Simulation summary

Compound  Symmetry  Case  Theory  Remark  Result
Cs4Ag2PAs  Amm2  -  DFT-HSE06  -  volume per atom 36.7 Å³/atom
intermetallic V<sub>3</sub>Cu  Cmmm  -  SevenNet-0 (machine-learned potential)  doubtful: it relaxed to a cell whose proportions differ from the given one's by over 8%  min. optical phonon freq. at Γ (imag. as negative) 76.58 cm^-1
In2Ga7  P-31m  -  vdW-DF-cx  doubtful  density of states within about 0.2 eV of the Fermi energy 0.328 states/eV per atom
Ir3Co4  R3m  -  HSEsol  -  density of states within about 0.2 eV of the Fermi energy 0.446 states/eV per atom; spin polarisation in the vicinity of the Fermi level -23.16 %; max. atomic spin moment m<sub>s</sub> 2.193 Bohr magnetons
Ba<sub>3</sub>SrMn<sub>2</sub>O<sub>6</sub> (barium strontium manganese oxide)  C2  keeping the Ba<sub>3</sub>SrCu<sub>2</sub>O<sub>6</sub> lattice  DFT-PBEsol  -  density of states within about 0.4 eV of the Fermi energy 0.164 states/eV per atom; spin polarisation in the vicinity of the Fermi level -24.24 %; max. atomic spin moment m<sub>s</sub> 3.264 Bohr magnetons
SbSe<sub>2</sub>  C2/m  C2/m starting geometry  HSE06+D3(BJ)  -  calculated VBM–CBM gap 1.21 eV
LaTlSeTe  P-6m2  -  DFT-HSE06  -  C33 52.00 GPa; C44 16.68 GPa; Voigt-Reuss-Hill Poisson ratio ν<sub>VRH</sub> 0.280; v<sub>L</sub> (polycrystal) 2.913 km s⁻¹; v<sub>t</sub> (polycrystal) 1.609 km s⁻¹; Debye temperature from elastic wave velocities 162.9 K
U4Te3O4  I4/mmm  +4.5% uniaxial strain along [001]  DFT-PBEsol  doubtful  density of states within about 0.4 eV of the Fermi energy 1.770 states/eV per atom; spin polarisation in the vicinity of the Fermi level 93.44 %
RuFe<sub>2</sub>ZnC (ruthenium iron zinc carbide)  P4/mmm  pressure: 15 GPa  LDA+SOC  -  density of states within about 0.2 eV of the Fermi energy 0.933 states/eV per atom; max. atomic spin moment m<sub>s</sub> 1.238 Bohr magnetons; maximum absolute m<sub>orb</sub> over all atomic sites 0.035 Bohr magnetons
LaCeCu2Si2  P-3m1  -  SevenNet-0 (machine-learned potential)  -  E<sub>form</sub> -0.61 eV/atom
Ru<sub>7</sub>Si<sub>2</sub>O<sub>12</sub>  C2/c  keeping the Fe<sub>7</sub>Si<sub>2</sub>O<sub>12</sub> lattice  PBEsol+SOC  -  net magnetization 0.24 μ_B/atom
TiMo<sub>4</sub>Ge<sub>3</sub> (titanium molybdenum germanide)  I4/mmm  keeping the TiRu<sub>4</sub>Ge<sub>3</sub> lattice  DFT-HSE06  -  calculated VBM–CBM gap 0.00 eV